crystal & symmetry & functional & shear modulus G [GPa] & Young's modulus E [GPa] & Poisson ratio & mass density [g/cm3] & hydrostatic bulk modulus [GPa] & universal anisotropy \\
\hline
rhombohedral YCr₂MoO₆ (yttrium chromium molybdenum oxide) & R3, #146 & r2SCAN+U & 81.2 & 212 & 0.31 & 5.72 & 179 & 0.34 \\
tetragonal SrCuGe₃ (strontium copper germanide) & I4mm, #107 & r2SCAN & 36.0 & 92.6 & 0.28 & 6.15 & 71.8 & 0.60 \\